Computed values

Q: What does HISS give for a (010)-oriented surface of BiSc₅ (space group Cmmm, #65) (13.9 Å slab)?
A: The work function Φ is 3.68 eV.

Q: What does GGA-PBEsol give for the (100) surface of HfTaSi (space group P4/nmm) (9.5 Å film)?
A: The work function Φ is 4.24 eV.

Q: What does GGA-PBEsol give for a (100)-oriented surface of VNb₂Si₂ (space group P4/mbm, #127) (13.0 Å slab)?
A: The work function Φ is 4.29 eV.

Q: What does r²SCAN give for the (110) surface of HfCu2In (space group Fm-3m) (8.9 Å film)?
A: The work function Φ is 4.59 eV.

Q: What does v2-sregTM give for a (010)-oriented surface of Pd₅PtGeSi₂ (space group Amm2, #38) (16.7 Å slab)?
A: The work function Φ is 4.70 eV.

Task: estimate the BEEF-vdW result for a (110)-oriented surface of La₂O (space group P4/mmm, #123) (5.1 Å slab).
Answer: work function Φ 2.60 eV

Task: estimate the rMS-RPBEl result for the (010) surface of HfTa2MoC4 (space group C2/m) (4.7 Å film).
Answer: work function Φ 3.79 eV

Task: estimate the HSE06 result for a (100)-oriented surface of ZnLaCa (space group I4mm, #107) (7.2 Å slab).
Answer: work function Φ 2.87 eV